DFT results

DFT (PBE) run on CdHgZnTe3, (010) film, about 9 Å thick ({100} on the underlying tetragonal axes), with Se for the outermost Te finished: calculated minimum direct band gap = 0.816 eV
PBE+D3(BJ) run on MoSeTe (space group P6_3mc, #186), 2D sheet, 3 layers finished: calculated minimum direct band gap = 0.321 eV
HSEsol run on MgO (space group Fm-3m), (110) surface, 4.5 Å film finished: calculated minimum direct band gap = 2.593 eV [expt.: bulk MgO (NaCl type, Fm-3m): band gap = 8.0 eV]
HSE06@PBE run on In2TeSe (space group R3m, #160), 2D sheet, 2 layers finished: calculated minimum direct band gap = 1.424 eV
HSE06@PBE run on LiNbO2 (space group P6_3/mmc, #194) finished: calculated minimum direct band gap = 2.378 eV
HSE06@PBE run on Ge2Bi3SbTe8 (space group Pm), sheet, 2 layers finished: calculated minimum direct band gap = 0.869 eV
DFT (PBEsol) run on rutile HfO2 finished: calculated minimum direct band gap = 3.979 eV [expt.: HfO2 (phase not stated): smallest direct gap = 5.9 eV]
PBE0@PBE run on zinc-blende ZnO, (110) slab, 4.9 Å film finished: calculated minimum direct band gap = 3.899 eV [expt.: bulk ZnO (zinc blende, F-43m): band gap = 3.27 eV]